We ran HSE06@PBE on a (11-20) slab of BaPbS2 (space group R-3m, no. 166) (d_slab = 4.3 Å) and found that its conduction band minimum below the vacuum level is 1.47 eV.